DFT results

According to PET-MAD-S 1.6 (machine-learned potential), a (100) slab of AgCu₂Sn (Pmmn) (8.8 Å slab) has a surface energy of 0.86 J/m2.

At the r²SCAN+rVV10 level, ordered PtS₀.₅Se₁.₅ (Pm) shows a density of states within about 0.2 eV of the Fermi level of 0.076 states/eV per atom.

According to revPBE, a (112̄0) slab of In₂AlPAs₂ (P3m1) (6.3 Å slab) has an electron affinity of 4.48 eV.

At the PET-OMAD-S (machine-learned potential) level, BeCd₄Se₂Te₃ (Cm) shows a formation energy of -0.44 eV/atom.